| formula | case | theory | remark | quadrupole coupling C_Q of ¹⁷O [MHz] |
|---|---|---|---|---|
| a-InGaZnO₄ cooled at a rate of 270 × 10¹² K/s | O atom (bonded to 2 In and 1 Zn at 1.96 to 2.10 Å), quenched structure 8, no defects | HSE06 on r2SCAN geometries | such values missed their lab check; a learned potential made the glass | 6.17 |